With r²SCAN, we obtain for Mg<sub>2</sub>CdWN<sub>4</sub> (Pc) an atomic volume of 13.6 Å³ per atom.
Calculations on Pb2Fe(CN)6 (P-3) with r2SCAN+rVV10 yield an atomic volume of 15.4 Å³ per atom.